Computed values

[scalar-relativistic LDA] silicon–silver neutral-atom pair in isolation, lowest state found, classical two-body scattering using the repulsive portion of V(R), COM collision energy (remark: not checked against measurements): transport cross section at 100 eV = 3.63 Å², transport cross section at 300 eV = 2.28 Å², transport cross section at 1000 eV = 1.16 Å², transport cross section at 3000 eV = 0.558 Å²
[HSE06 hybrid DFT] N on O's site in amorphous In-Ga-Zn oxide (In:Ga:Zn = 1:3:2), at an O site originally bonded to Ga at 1.82 Å, Ga at 1.83 Å, Zn at 1.99 Å (remark: a learned potential made the glass; not checked against measurements, and a related check on crystals missed; one site in one model): incorporation energy of ½N₂ into the O vacancy (initial charge 0, final charge -1, Fermi energy at the CBM, negative if exothermic) = -0.13 eV, incorporation energy of ½N₂ into the O vacancy (initial charge +2, final charge -1, Fermi energy at the CBM, negative if exothermic) = -1.99 eV
[PBE0-D3(BJ)//ωB97X-D3(BJ)] Cl⁻/BCl₃(py) DEA channel (gas phase, BCl₂(py) as the neutral fragment), py: pyridine (remark: not checked against measurements): reaction threshold energy from thermochemistry at 0 K = 0.06 eV
[r2SCAN meta-GGA] amorphous indium gallium zinc oxide with an atomic ratio of In:Ga:Zn = 2:3:1, O vacancy (charge +1; the missing O was bonded to 1 In and 2 Ga; nearest metals Ga at 1.8 Å, In at 1.9 Å, Ga at 2.8 Å, Ga at 3.2 Å and Ga at 3.6 Å) (remark: not checked against measurements; a learned potential made the glass; this form is never the stable one in HSE06): standard deviation of the complete electron paramagnetic resonance line shape from hyperfine coupling to indium, gallium and hydrogen nuclei = 201.9 mT, RMS field spread σ_B of the whole In, Ga and H EPR hyperfine pattern about its center of gravity (largest single-nucleus contribution excluded) = 43.8 mT, unpaired-spin participation ratio relative to the cell size (about 170 atoms) = 0.047
[r2SCAN ΔSCF on r2SCAN+rVV10 geometries] bare zinc-blende ZnS(110) (remark: its lab check passed, but had no case like this; its calibration, in a metal, may not carry over): Zn 2p3/2 core-electron binding energy (CEBE) in the slab interior at ~4 Å depth, referred to vacuum and anchored to one measured line = 1027.33 eV
[B2GP-PLYP-D3(BJ)//ωB97X-D3(BJ)] dissociation of InBr₃ into InBr₂ and Br in the gas phase (remark: not checked against measurements): dissociation energy at 0 K = 3.11 eV
[transition-state theory on r2SCAN+rVV10] amorphous SiO2 with 4.1 OH per nm², reaction O-H* + Ru(chd)(CO)3 → O-Ru(CO)3(chd·H)* (Ru(chd)(CO)3 = tricarbonyl(1,3-cyclohexadiene)ruthenium) at a full inhibitor layer of trimethoxy(propyl)silane (bound by Si(nPr)(OMe)3 + H* → SiC5H13O2* + CH4O; 2.8 per nm²), less one molecule per cell,, 1.45 nm² cell, gas at 10 Pa (remark: not checked against measurements; one patch of a glass that a learned potential made; the slab has a lower form; with estimated vibrations): log10 A (s⁻¹), reaction from the adsorbed state, 250 °C = 12.5, log10(k/s⁻¹) from the adsorbed state at 250 °C = -1.9
[rev-vdW-DF2] dmap adsorbed on Ni/Si-terminated NiSi(111) precovered with 10.4 O per nm², 1.16 nm² cell, dmap: 1-dimethylamino-2-propoxide (remark: the surface itself rearranges; the layer rearranges into a lower form than its reference; the layer has a lower arrangement that the search missed; the search may have missed a lower arrangement of the layer; may include a further rebuilding of the surface): closest O(ads)–Si(surf) contact = 1.69 Å, closest O(ads)–Ni(surf) contact = 2.19 Å, closest N(ads)–Si(surf) contact = 2.11 Å, d_max(C-C) within the adsorbate = 1.53 Å, adsorbate C–O bond length = 1.45 Å, length of the longest C-N bond within the adsorbed species = 1.50 Å
[transition-state theory on ωB97M-V//r2SCAN+rVV10] a-Si₃N₄ with an areal density of 4.3 per nm² for NH₂ and 4.3 per nm² for NH, bis(ethylcyclopentadienyl)ruthenium adsorbed on a full inhibitor layer of HCOOH (bound by HCOOH + NH2* → CHO2* + NH3; 4.3 per nm²), less one molecule per cell,, 1.16 nm² surface unit cell, gas-phase pressure of 10 Pa (remark: not checked against measurements; crowded by its periodic images; one patch of a glass that a learned potential made; the slab has a lower form; with estimated vibrations): log₁₀ of the equilibrium fractional surface coverage of the undissociated molecule at 250 °C, reactions excluded = -4.1
[BEEF-vdW on rescaled rev-vdW-DF2 geometries] Ru in place of one Si atom in the top plane of the Ru/Si-terminated CsCl-type RuSi(110) surface (remark: the same calculation in rev-vdW-DF2 missed its lab check on pure metals): substitution energy of Ru for Si relative to bulk Ru and bulk Si = 2.28 eV, segregation energy relative to the equivalent site 4.2 Å below the surface (negative if this site is favored) = -0.55 eV
[r2SCAN meta-GGA] amorphous InGaZnO₄ cooled from the melt at 270 K/ps, O atom (bonded to 2 In and 2 Ga at 1.90 to 2.30 Å), defect-free quenched configuration #1 (remark: such values missed their lab check; a learned potential made the glass): NQCC C_Q for ¹⁷O = 1.11 MHz, η_Q = 0.73
[r2SCAN meta-GGA] hexagonal La₂O₃, Hf_{La} defect, most stable configuration of each charge state (remark: not checked against measurements): relaxation volume (charge state +1, electron reservoir at the VBM) = -1.5 Å^3, defect relaxation volume in charge state +1 at E_F = E_CBM = -1.2 Å^3, slope of defect formation energy vs. (001) biaxial tensile strain, charge state +1, Fermi level at VBM = 182 meV/%, strain derivative of the defect formation energy for uniaxial stress along [100] (tensile strain positive), charge state +1, E_F at the VBM, minimum over defect orientations = 35 meV/%, maximum strain derivative of the defect formation energy over orientations, uniaxial tension along [100], charge state +1, Fermi level at the VBM = 35 meV/%
[scalar-relativistic r2SCAN] potassium–copper neutral-atom pair in isolation, lowest state found, a positive value means Cu is the positive end of the dipole: μ(R = 1.1 Å) = -4.61 D, μ(R = 1.2 Å) = -5.11 D, μ(R = 1.3 Å) = -5.45 D, μ(R = 1.4 Å) = -5.67 D, μ(R = 1.5 Å) = -5.82 D, μ(R = 1.6 Å) = -5.93 D
[ωB97M-V//ωB97X-D3(BJ)] F⁻ formation via the gas-phase ion-pair process PtF + e → F⁻ + Pt⁺ + e (remark: not checked against measurements; includes a large, rough spin-orbit shift): reaction threshold energy from thermochemistry at 0 K = 8.94 eV
[RPBE//rev-vdW-DF2] reaction AlCl* + H* → Al* + HCl* on Al/Rh-terminated RhAl(110) (remark: no saddle, and the path may rise further; the top lies below the separated reactants or products): ΔE_max of the proposed path vs. separately adsorbed reactants = 2.27 eV
[scalar-relativistic r2SCAN] an isolated pair of neutral O and Ge atoms, lowest electronic state found, classical scattering by the repulsive part of the potential, O striking Ge at rest, by laboratory energy (remark: not checked against measurements): nuclear stopping cross section at 122 eV = 86.9 eV Å², nuclear stopping cross section at 366 eV = 152 eV Å², nuclear stopping cross section at 1220 eV = 237 eV Å², nuclear stopping cross section at 3661 eV = 321 eV Å²
[PBEsol ΔSCF on r2SCAN geometries] monoclinic HfO₂(010) slab contacted on both sides by TiN(001), with a surplus of 3.7 O atoms nm⁻², Ti atom (bonded to 5 N at 2.03 to 2.13 Å and 1 O at 2.14 Å; bonded to the added O; 2.2 Å into the electrode from the electrode's outer plane) at interstitial O (2.3 Å into the electrode from the electrode's outer plane) in a stack (remark: atoms' shifts narrowly missed their lab check; one small model of the interface; includes a wider rearrangement of the stack; atoms move off their sites): XPS binding energy of Ti 2p3/2 with respect to the Fermi level, calibrated to a single experimental line = 455.63 eV, shift in the titanium 2p binding energy from its average in the interior of the electrode in the structure without the defect = 0.20 eV, titanium 2p chemical shift excluding final-state screening, referred to the average photoemission line inside the electrode when the defect is not present = 0.28 eV, Ti 2p BE shift due to core-hole screening, relative to the mean line inside the electrode with the defect absent = -0.08 eV
[RPBE//rev-vdW-DF2] the reaction Mo((CH3)3CN)2(N(CH3)2)2* → Mo((CH3)3CN)(N(CH3)2)2* + (CH3)3CN* on Mo(110) precovered with 24.0 B per nm², 1.75 nm² cell (remark: the saddle has no imaginary mode on a rigid slab; the surface itself rearranges; the search may have missed a lower arrangement of the layer; DFT didn't follow the whole path): TS energy vs. gas-phase reactant = 0.31 eV, ΔΔE_TS (covered − clean, each vs. gas phase) = 0.54 eV
[LAK with a full core hole on r2SCAN geometries] amorphous In-Ga-Zn oxide (In:Ga:Zn = 2:1:1), O atom (of a hydroxyl; neighbours In at 2.20 Å (which has 5 O), In at 2.27 Å (6 O), In at 2.42 Å (6 O); H at 0.970 Å; 0.97 Å from the defect) at interstitial H (charge +1; as a hydroxyl; nearest metals In at 2.6 Å, In at 2.7 Å, In at 2.7 Å, Zn at 2.8 Å and Ga at 3.2 Å), 1 eV broadening, energy scale calibrated to ZnO's measured peak (remark: such values missed their lab check; a learned potential made the glass): photon energy at which the O K-edge absorption cross section first reaches 0.25 Mb = 532.90 eV, E_centroid (O K-edge XAS, 528–548 eV) = 539.12 eV, location of the 1st of 2 maxima in the O K-edge absorption cross-section = 534.4 eV, energy of the 2nd of 2 maxima in the oxygen K-edge X-ray absorption spectrum = 537.9 eV
[CCSD(T)//ωB97X-D3(BJ)] gas-phase Ru(CO)⁺ production via e⁻ + Ru(CO)(PH₃) → Ru(CO)⁺ + PH₃ + 2e⁻ (remark: not checked against measurements; a ground state's spin is unsure): reaction threshold energy from thermochemistry at 0 K = 8.81 eV
[PBEsol with a finer k-mesh on r2SCAN+rVV10 geometries] wurtzite-phase ZnO (0001) layer between two grounded N-terminated NbN (111) contacts, 8-cation-layer monodomain film, abrupt interfaces, NaCl-type NbN strained to match (remark: the same calculation in HSE06 missed its lab check; an electrode reconstructed; sensitive to the k-mesh; carriers spilled into the film in r2SCAN+rVV10, so barriers and fields reflect a pinned band edge, not the interface): conduction-band offset from the electrode Fermi level (P away from the interface) = -0.72 eV, E_C − E_F at the interface that the polarisation points towards = -0.17 eV, p-type Schottky barrier with polarisation pointing away from the interface = 1.42 eV, Φ_p (P pointing toward the interface) = 0.88 eV
[r2SCAN+rVV10] Y-doped polar orthorhombic HfO₂ (Pca2₁) with Y on 6.25% of cation sites and charge-compensating vacancies on 1.56% of O sites, fully relaxed, one Hf₃₀Y₂O₆₃ SQS, uniform switching through the tetragonal P4_2/nmc structure (remark: the tetragonal structure is distorted): P_sp (half the switching charge along c) = 49.0 μC cm⁻², anion switching displacement relative to the cations (mean) = 0.534 Å, effective charge of an anion over its travel = -1.95 e
[r2SCAN+SOC + Boltzmann transport with a constant mean free path] PtSbS [P2₁3, no. 198], crystal structure from r2SCAN (remark: not checked against measurements): transverse orbital magnetoresistance ratio averaged over three axes for field times mean free path of 100 T nm = 2.3 %, transverse orbital magnetoresistance ratio averaged over three axes for field times mean free path of 1000 T nm = 63 %, longitudinal orbital MR (three-axis average, field × mean free path = 100 T nm) = 0.67 %, longitudinal orbital MR (three-axis average, field × mean free path = 1000 T nm) = 12 %
[r2SCAN+rVV10//rev-vdW-DF2] CH3CHNCH3 adsorbed on Al/Ni-terminated NiAl(110) (remark: the same calculation in rev-vdW-DF2 missed its lab check): adsorption energy, with more negative values meaning stronger binding = -1.09 eV, reaction energy to form it from the gases CH₄, NH₃ and H₂ = 2.82 eV
[r2SCAN molecular dynamics] uncovered Ru(0001) substrate, one impact of a neutral 15 eV Ar atom, incidence: normal, aim offset: 0.1 Å from the highest Ru, impact parameters: 0.10 Å (Ru, top) and 1.48 Å (Ru, 2.0 Å below top), slab: 0 K, depth origin: highest host atom (negative = above) (remark: one trajectory, not a mean): projectile's kinetic energy 68.9 fs into the simulation = 4.66 eV, projectile's kinetic energy 82.5 fs into the simulation = 4.72 eV
[PBEsol on r2SCAN+rVV10 geometries] a free-standing (001) film of 6 cation layers cut from polar orthorhombic (Pca21) HfO2, polar axis c, with 1 × (O replaced by NH) on each face per 26 Å² cell, faces named by its polarization as cut (remark: not checked against measurements): total energy of the corresponding bulk phase relative to the bulk m-phase (P21/c) = 60.0 meV per cation
[PBEsol + dilute-defect thermodynamics] RuAl [Pm3̄m, no. 221], V_{Ru} defect (remark: the same calculation in r2SCAN missed its lab check on diffusion in compounds; uses lower magnetic states in which it wasn't relaxed): effective formation energy at 300 °C in the stoichiometric crystal = 1.58 eV, apparent defect formation energy at 300 °C, 0.2 at.% excess Al = 1.01 eV, apparent defect formation energy at 300 °C, 0.2 at.% excess Ru = 2.16 eV
[ωB97X-D3(BJ)] transition state of the gas-phase reaction Mo(cyclo[CH2CHCHCHCHCHCH])(CO)2 + cyclo[NHSiH2NHSiH2] → MoH(cyclo[CH2CHCHCHCHCHCH])(cyclo[NSiH2NHSiH2])(CO)2, singlet path; second reactant: a molecular model of a silazane ring of two Si; surface modeled: silicon nitride: breaking H–N bond length = 1.61 Å, breaking-bond H-N MBO = 0.12, interatomic distance R(Mo-H) of the incipient bond = 1.67 Å, MBO of the forming Mo–H bond = 0.64, interatomic distance R(Mo-N) of the incipient bond = 2.17 Å, MBO of the forming Mo–N bond = 0.48
[r2SCAN ΔSCF on r2SCAN+rVV10 geometries] bare CoSi2(111), ending in a Si-Co-Si trilayer, surface Si atom (bonded to 3 Co and 2 Si, and to N and Sn of the adsorbate; 0.1 Å above the adsorbate-free surface's top heavy atom) beside intact adsorbed Sn(NMe2)4, coverage 0.91 per nm² (remark: its lab check passed, but had no case like this; partly dissociated, with a bond stretched by over 18%; at best metastable, as a reacted form is lower): Fermi-referenced Si 2p3/2 XPS binding energy calibrated to a single measured peak = 99.51 eV, Si 2p3/2 core-level shift with respect to the substrate line = 0.12 eV, Si 2p3/2 core-level shift excluding final-state screening, relative to the same line of the substrate = 0.10 eV, Si 2p3/2 final-state shift vs. the substrate line = 0.02 eV
[transition-state theory on rev-vdW-DF2//r2SCAN+rVV10] bare (110) face of tungsten, reaction HfI4 → HfI3* + I* at a full inhibitor layer of acetylacetone (enol) (bound by Hacac → C5H7O2* + ½ H2; 2.7 per nm²), 1.48 nm² surface unit cell, gas-phase pressure of 10 Pa (remark: not checked against measurements; from a constrained structure, not a true saddle; the product can fall back, so it assumes a further step that takes 1 s; with estimated vibrations): log10 of the site-normalised net rate (s⁻¹) at 150 °C, parallel reactions not considered = -22.3, log10 of the site-normalised net rate (s⁻¹) at 250 °C, parallel reactions not considered = -20.8, log10 of the site-normalised net rate (s⁻¹) at 350 °C, parallel reactions not considered = -19.7
[HSE06 on r2SCAN geometries] amorphous indium gallium zinc oxide with an atomic ratio of In:Ga:Zn = 2:1:2, Ga atom (neighbours O at 1.81, 1.85, 1.90 and 1.93 Å; nearest metal Zn at 3.09 Å; 4.44 Å from the defect) at an O vacancy (charge +1; the missing O was bonded to 2 Ga and 1 Zn; nearest metals Ga at 1.6 Å, Zn at 2.2 Å, Ga at 2.7 Å, Zn at 2.9 Å and Ga at 3.4 Å) (remark: not checked against measurements; a learned potential made the glass; this method's Ga and In couplings were 30 to 70% too small in two measured radicals; the isotropic part lacks core polarization; this form is never the stable one in HSE06): isotropic ⁶⁹Ga hyperfine interaction A_iso = 81.0 MHz, principal value of A(⁶⁹Ga) with the smallest magnitude = 77.4 MHz, principal ⁶⁹Ga HFCC (middle in magnitude) = 78.1 MHz, ⁶⁹Ga HFC tensor principal value of greatest magnitude = 87.5 MHz
[DFT (PBEsol)] antipolar o-HfO₂ (Pbca) with 6.25% Nd cation substitution compensated by 1.56% vacancies on the O sublattice, fully relaxed Hf₃₀Nd₂O₆₃ supercell, one special quasi-random structure (remark: not checked against measurements): pseudocubic short-axis length = 5.035 Å, intermediate pseudo-cubic cell parameter = 5.082 Å, longest pseudocubic lattice constant = 5.240 Å